MgHfPtZn (P42/mmc) was studied in PET-OMAD-S (machine-learned potential), where its lowest optical phonon at the zone centre (negative if imaginary) equals 48.61 cm⁻¹.
Zr4AsSe5 (C2/m) (under biaxial strain of -2.4% in the (001) plane) was studied in r²SCAN, where its longest distance from Zr to its first shell of neighbours equals 2.754 Å and its strain normal to the (001) plane equals 1.711 %.